Calculated properties

InAl3P4 in P-43m, interstitial Ta, an ordered alloy; DD-RSH-CAM; nearest-neighbour Ta–P distance, charge state +4 2.36 Å; nearest-neighbour Ta–Al distance, charge state +2 2.65 Å; nearest-neighbour Ta–Al distance, charge state +1 2.59 Å; nearest-neighbour Ta–Al distance, charge state 0 2.59 Å; nearest-neighbour Ta–Al distance, charge state -1 2.56 Å